Crystal & System & Method & Remark & Result \\
\hline
the reaction Ru(EtCp)2* + O* → Ru(EtCp)* + cyclo[C(CH2CH3)(O)CHCHCHCH]* on Ru(10-15) precovered with 5.9 O per nm² & 1.69 nm² cell & optB88-vdW//rev-vdW-DF2 & the same calculation in rev-vdW-DF2 missed its lab check on clean surfaces' barriers; the layer rearranges into a higher form than its reference, and a lower one may exist; the search may have missed a lower arrangement of the layer; only an estimate, as no saddle converged; the clean surface's cell may differ in width; the clean surface's value is doubtful & coverage-induced shift of the transition-state energy from its clean-surface value, both relative to the gas phase 2.13 eV \\
wurtzite ZnO(10$\bar{1}$0) hydroxylated to 3.0 terminal and 3.0 bridging OH plus 3.0 adsorbed H$_2$O per nm² & Si atom (in ClH2Si; bonded to 2 H and Cl, and to O of the surface) of the adsorbed product of the step O-H* + SiH2Cl2 → O-SiH2Cl* + HCl, surface concentration Γ = 0.75 nm⁻² & r²SCAN on r²SCAN+rVV10 geometries & the product may have lower forms & Si Bader charge (ground state) 2.84 e; net Bader charge of the core-ionized silicon atom, core-hole charge included 2.35 e; change in adsorbate Bader electron population from the ground state to the core-hole state (overestimates electron transfer) 0.30 \\
the gas-phase protolysis SnCl4 + CH3CH2OH → Sn(CH3CH2O)Cl3 + HCl & - & ωB97X-D3(BJ) & - & length of the first reactant's tin–chlorine bond undergoing reaction 2.28 angstrom; MBO(Sn–Cl) for the reacting bond in the first reactant 1.04; Sn Hirshfeld charge (first reactant) 0.56 e; length of the reacting H–O bond in the second reactant 0.96 angstrom; second-reactant Mayer bond order for the H–O bond that undergoes reaction 0.98 \\
clean m-HfO$_2$(001) & O atom (bonded to 2 O) of intact adsorbed O3, surface concentration Γ = 0.95 nm⁻² & r²SCAN ΔSCF on r²SCAN+rVV10 geometries & not checked against measurements; the surface is metastable, as it has a lower form; at best metastable, as a reacted form is lower; a bond of the surface opens; less sure, as electrons probably drifted into a level that the hole pulls down & core-level O 1s binding-energy shift relative to O bonded to 2 O in gaseous O$_3$ -6.74 eV; screening (final-state) part of the O 1s binding-energy shift vs. O bonded to 2 O in O$_3$(g) -3.15 eV \\